First-principles data

V2Mn in I4/mmm, -1.5% biaxial strain in the (110) plane / HISS / calculated band-gap energy 0.00 eV
Tl2H2IBr3 in Fmm2 / DFT-HSE06 / calculated band-gap energy 2.81 eV
BaYPd2Ga2 in P-3m1 / DFT-r2SCAN / ρ_ph(300 K) in the ab plane 35.03 μΩ·cm / phonon-induced electrical resistivity in the c direction at 300 K 143.2 μΩ·cm / λ_e-ph 0.685 / average distance an electron travels between collisions at 300 K 3.323 nm
HgZn2Se3 in Cc / BEEF-vdW / reciprocal of the direction-averaged inverse hole effective mass 0.096 m_e
LaCuPdAu in Pmmm / DFT (LDA) / E_f -0.29 eV atom⁻¹
Ca2ZnCd3Ga2Al2 in C2 / r2SCAN+D3(BJ)-ATM (remark: doubtful: it includes the strain energy of another functional's geometry) / mixing enthalpy with respect to Imm2 CaZn2GaAl and Imm2 CaCd2GaAl 6.325 meV per atom
Ba4SiGeO8 in Pmn21, at 16 GPa / DFT-PBEsol / average volume per atom 13.8 Å^3/atom
CsRbOsO2F4 in Cm, biaxially strained by +3% in the (001) plane, cell otherwise fixed / DFT-PBEsol (remark: doubtful) / static relative permittivity 13.4
BaSr3Mg2Sb2As2 in Cm / HISS / longitudinal sound velocity v_l (polycrystalline) 4.047 km s⁻¹ / polycrystalline transverse sound velocity 2.361 km s⁻¹ / Debye characteristic temperature from elastic data 244.3 K
ZrTiVN3 in Imm2 / MACE-MPA-0 (machine-learned potential) / incompressibility 236 GPa
Ti4SiC3 in Pm-3m / LDA (VWN) / calculated band-gap energy 0.00 eV
CoInSi in P21/m / DFT (LDA) / near-Fermi-level density of states (DOS, window half-width ≈ 0.2 eV) 0.538 states/eV per atom
rocksalt NaCl in Fm-3m, ε_biax = +2.4% in the (110) plane / DFT-PBEsol / strain energy per atom 3.710 meV per atom / ⟨σ_∥⟩ (tension positive) 1.094 GPa
CoRh in Amm2 / DFT-PBEsol (remark: without LO-TO splitting) / ω_max(Γ) 270 cm-1
Hf2SnN in R-3m / DFT (LDA) (remark: doubtful: it includes the strain energy of another functional's geometry) / E_f -1.22 eV atom⁻¹
TiVSi2 in Pmc21 / optB86b-vdW / near-Fermi-level density of states (DOS, window half-width ≈ 0.2 eV) 0.693 states/eV per atom